Computed values

| compound | space group | theory | result |
|---|---|---|---|
| Bi₁₆GaSn₁₅O₅₆ | P1̄ | r2SCAN | density 8.36 g/cm³; energy above competing phases 25 meV/atom; cohesive energy 4.41 eV/atom; states at Fermi level 0.10 per eV per atom |
| half-Heusler TiCoSb | F-43m | r2SCAN | density 7.57 g/cm³; energy above competing phases -277 meV/atom; cohesive energy 4.62 eV/atom |
| Gd3BiO4Br4 | Amm2 | r2SCAN | density 6.83 g/cm³; energy above competing phases -5 meV/atom; cohesive energy 5.28 eV/atom |
| Ba₇La₁₆Cu₄Pt₄VO₄₀ | C2 | r2SCAN+U | density 7.30 g/cm³; energy above competing phases 96 meV/atom |
| BaAu₅ | P6/mmm | r2SCAN | density 13.96 g/cm³; energy above competing phases -39 meV/atom; cohesive energy 3.68 eV/atom; states at Fermi level 0.48 per eV per atom |
| Sb2OF8 | P2/c | r2SCAN+rVV10 | density 4.54 g/cm³; energy above competing phases 60 meV/atom; cohesive energy 3.67 eV/atom |
| PbFCl-type calcium bromide fluoride | - | r2SCAN+rVV10 | density 3.89 g/cm³; energy above competing phases -42 meV/atom; cohesive energy 4.86 eV/atom |
| Ba₆AgP₂ | P3̄1m | r2SCAN | density 3.76 g/cm³; energy above competing phases 35 meV/atom; cohesive energy 3.15 eV/atom; states at Fermi level 0.59 per eV per atom |
| LuNi₂Ge₂ | I4/mmm | r2SCAN | density 9.43 g/cm³; energy above competing phases -27 meV/atom; cohesive energy 4.93 eV/atom; states at Fermi level 0.59 per eV per atom |
| LuZnGe₂ | P4/mmm | r2SCAN | density 8.81 g/cm³; energy above competing phases 141 meV/atom; cohesive energy 3.75 eV/atom; states at Fermi level 0.35 per eV per atom |
| Ag2HgSiTe2S2 | C2 | r2SCAN+rVV10 | density 6.16 g/cm³; energy above competing phases 108 meV/atom; cohesive energy 3.13 eV/atom |
| Zr₆ON₂ | P3̄1m | r2SCAN | density 6.83 g/cm³; energy above competing phases 24 meV/atom; cohesive energy 6.73 eV/atom; states at Fermi level 0.72 per eV per atom |
| UHf₄N₆ | Cmcm | r2SCAN | density 12.58 g/cm³; energy above competing phases 13 meV/atom; cohesive energy 7.30 eV/atom; states at Fermi level 0.25 per eV per atom |
| Nd₂ZnSi₃ | P6/mmm | r2SCAN | density 5.90 g/cm³; energy above competing phases 18 meV/atom; states at Fermi level 0.24 per eV per atom |
| CaGeN₂ | I4̄2d | r2SCAN | density 4.44 g/cm³; energy above competing phases 6 meV/atom; cohesive energy 4.67 eV/atom |
| SmHf₂Rh₃ | P4/mmm | r2SCAN | density 12.16 g/cm³; energy above competing phases 4 meV/atom; states at Fermi level 0.80 per eV per atom |